Calculated properties

With r²SCAN, we obtain for cubic GdPt4In [No. 216] a ΔHf of -0.86 eV per atom.
Calculations on rock-salt LuBi [Fm-3m] with r²SCAN+rVV10 yield a ΔHf of -0.93 eV per atom.
With r²SCAN, we obtain for orthorhombic TiTa5W6 [No. 71] a ΔHf of -0.06 eV per atom.
Calculations on tetragonal Fe5GaP [No. 123] with r²SCAN yield a ΔHf of -0.13 eV per atom.